Simulation summary

Formula, Method, "r(Ti-S), leaving ligand, reactant geometry [Å]", Wiberg-Mayer bond order to the leaving group (total), Inverse compliance constant of the breaking bond [N/m], net Bader charge on the leaving group in the reactant [e], Electronic bond dissociation energy without fragment relaxation [kJ/mol]
gas-phase reaction Ti(NMe2)3(SMe) → Ti(NMe2)3 + SMe, PBE0-D3(BJ), 2.345, 0.84, 161, -0.60, 363